Computed values

Y3Sc3P2As3Sb [Cm, No. 8] by hybrid DFT (HSE06) -> energy of formation -1.61 eV/atom
Lu4BiSbS4 [P4/mmm] by MACE-MPA-0 (machine-learned potential) (remark: doubtful: it relaxed to a cell whose proportions differ from the given one's by over 8%) -> lowest optical phonon at the zone centre (negative if imaginary) -58.90 cm⁻¹
LaPd2Al2 [P4/nmm], +1.5% biaxial strain in the (001) plane by DFT-PBEsol (remark: without LO-TO splitting) -> top optical phonon 314 cm-1
Ti4AuC2As [P-6m2] by DFT-PBEsol -> energy of formation -0.84 eV/atom